Simulation summary

V at the (11-21)[1-100] symmetric tilt grain boundary in hcp Ru, substituting on the most compressed Ru site, one solute atom per 0.84 nm²; DFT (r2SCAN) (remark: this method missed its lab check); energy of the segregated solute minus that of the solute on a substitutional site in bulk Ru -0.11 eV
clean Mo(110) single-crystal surface, ordered monolayer of the thiol C11H25NS (R-SH → RS* + ½ H2, R = 11-aminoundecyl), surface density 3.58 molecules per nm², 1 in each cell; BEEF-vdW on rev-vdW-DF2 geometries (remark: not checked against measurements); ΔE_rxn per molecule (vs uncoated surface + gas, negative if favourable) -3.05 eV; bare-surface work function Φ_0 4.79 eV
non-crystalline In–Ga–Zn oxide with [In]:[Ga]:[Zn] = 3:2:1, In atom (bonded to 5 O; 2.99 Å from the defect) at interstitial H (charge +1; as a hydroxyl; nearest metals Ga at 2.2 Å, Ga at 2.4 Å, Zn at 2.5 Å, In at 3.0 Å and In at 3.0 Å); DFT (r2SCAN) (remark: not checked against measurements; a learned potential made the glass; without the cell's charged background, about 0.2 eV higher per unit of positive charge; with the core hole its sign may differ); initial-state contribution to the In 1s binding energy shift from the average over In atoms in the defect-free film 0.77 eV; initial-state In 1s core-level shift (CLS) from the same atom's binding energy in the pristine structure 0.36 eV
amorphous GeSe2, reaction Se-Se + H2S → Se-SH + H-Se of one molecule with one Se-Se bond, at one 2.34 Å bond picked for a low transition state and for a low product, with the attacked Se bonded to 1 Se and 1 Ge, and the leaving Se to 1 Se and 1 Ge at an angle of 101° to the bond; transition-state theory on r²SCAN+rVV10 (remark: not checked against measurements; a learned potential made the glass; other bonds change too; may be several orders of magnitude too high; a higher saddle may lie on the way; no tunnelling or back reaction); log₁₀ k (k in s⁻¹, from the reactant complex, 25 °C) -7.9
bare Ge(111), with adatoms and rest atoms (2×2), etch step COF2(g) → COF (on 1 Ge) + F (on 1 Ge) (COF2 breaking its C-F bond), 1.66 nm² slab model; r²SCAN+rVV10 (remark: other bonds change too); zero-point correction to the activation barrier (from an intermediate) -0.06 eV; ΔE_ZPE of the transition state vs. separated reactants -0.05 eV
amorphous gallium-zinc oxide (2:1 Ga:Zn), O atom (neighbours Ga at 1.86 Å (which has 4 O), Ga at 1.89 Å (4 O), Ga at 2.00 Å (4 O); 2.58 Å from the defect) at an O vacancy holding one H (charge +1; as H on metal; the missing O was bonded to 2 Ga and 1 Zn; nearest metals Ga at 1.7 Å, Zn at 1.8 Å, Ga at 3.0 Å, Zn at 3.3 Å and Ga at 3.5 Å); HSE06 ΔSCF on r²SCAN geometries (remark: not checked against measurements; a learned potential made the glass; without the cell's charged background, about 0.2 eV higher per unit of positive charge); O 1s binding energy relative to the average for oxygen in the defect-free film 0.20 eV
wurtzite zinc monoxide [P6_3mc, hexagonal], N(O)-Cu(Zn) pair, charge -1, spin 1/2, about C3v symmetry, nucleus: Zn with 4 O at 1.95 to 1.98 Å, 3.25 Å from the atom with the most spin, mean of 3 alike; hybrid DFT (HSE06); quadrupole coupling constant of ⁶⁷Zn -2.92 MHz; η 0.04; ∫(ρ↑ − ρ↓) dV over the atom's Voronoi cell 0.002 electrons; site-projected net spin of p character (PAW sphere) 0.001 electrons; d-orbital spin population in the atom's PAW sphere 0.001 electrons
α-trisilicon tetranitride, Y(Si), Wyckoff position 6c, coordinated by 4 N at an average distance of 1.74 Å; r²SCAN with HSE06 band edges (remark: an unsure finite-size correction; the carriers may be the host's own; a charge may not be stable; less sure for a partly filled d or f shell; the host's gap may be too narrow; this method missed its lab check); (3-/-) charge transition level above the VBM 5.82 eV; (3-/-) charge transition level below the CBM 0.31 eV
ordered Hf0.5Zr0.5O2 [P-1, triclinic], Mn(Hf), ordered alloy; DD-RSH-CAM (remark: less sure for a partly filled d or f shell; the carriers may be the host's own; a charge may not be stable; this method missed its lab check); (+/3+) charge transition level above the VBM 1.42 eV; (+/3+) charge transition level below the CBM 5.11 eV
polar o-phase (Pca21) ZrO2 (100) film with 6 layers of metal ions and vacuum on both sides, polar axis c, 1×2 cell, bare, 2 Nd for Zr and 1 O vacancy per 51 Å² cell, dopants in the middle layers; one-shot HSE06 on r²SCAN+rVV10 orbitals and geometries (remark: not checked against measurements; the doped film is only metastable); Nd dopant solution energy vs. hexagonal Nd2O3 taken in and monoclinic ZrO2 expelled 0.647 eV per Nd
monoclinic zirconium(IV) oxide [P2_1/c, monoclinic], Va(O)-Cl(O) pair, charge +1, on the O site with 3 Zr at 2.05 to 2.16 Å, atom: Cl with 4 Zr at 2.48 to 2.72 Å and 7 O at 2.58 to 3.06 Å, part of the defect; r²SCAN ΔSCF (remark: such values missed their lab check, which had only other elements); Cl 2p core-level shift with respect to Cl_O in the +1 charge state 0.11 eV; initial-state contribution to the Cl 2p core-level shift relative to substitutional Cl on the O site in charge state +1 0.26 eV; final-state relaxation contribution to the Cl 2p BE shift (reference: Cl on the O sublattice at charge +1) -0.15 eV
system of one P atom and a single unsupported 1H-WS2 sheet without defects; transition-state theory on HSE06-D3(BJ) on r²SCAN+rVV10 geometries (remark: not checked against measurements; the atom probably desorbs more easily than it passes; rough, by a factor of ten or more; no tunnelling); log₁₀(k/s⁻¹) for through-sheet barrier crossing from the landing site at 25 °C -46.7; log₁₀(k/s⁻¹) for through-sheet barrier crossing from the landing site at 400 °C -14.3